| Compound | Symmetry | Method | Computed band gap E_g [eV] |
|---|---|---|---|
| tetragonal Gd3Te4 | I4/mmm | HSE | 0.00 |
| ZnGaAlTe4 | I-4 | HSE | 1.79 |